{"formula": "KZnLaH6", "sg": "P3m1", "case": "+3% shear strain between [0001] and [1-100]", "xc": "PBEsol", "mean distance to the nearest neighbour [Å]": 1.957, "shortest distance from H to its first shell of neighbours [Å]": 1.782, "longest distance from H to its first shell of neighbours [Å]": 1.849}
{"formula": "HfSSe", "case": "sheet, +2.4% biaxial strain in its plane", "xc": "r2SCAN", "mean distance to the nearest neighbour [Å]": 2.602, "height between the outermost atoms [Å]": 3.112, "shortest distance from Se to its first shell of neighbours [Å]": 2.682, "longest distance from Se to its first shell of neighbours [Å]": 2.689}
{"formula": "Mg14CuMnO16", "sg": "P4/mmm", "case": "-2.4% biaxial strain in the (001) plane, other dimensions held", "xc": "PBEsol", "mean distance to the nearest neighbour [Å]": 2.040, "shortest distance from Mn to its first shell of neighbours [Å]": 2.056, "longest distance from Mn to its first shell of neighbours [Å]": 2.098}
{"formula": "ordered W0.75Mo0.25Te2", "sg": "Pm", "case": "+2.25% shear strain between [001] and [100]", "xc": "PBE+D3(BJ)", "mean distance to the nearest neighbour [Å]": 2.737, "shortest distance from Te to its first shell of neighbours [Å]": 2.704, "longest distance from Te to its first shell of neighbours [Å]": 2.810}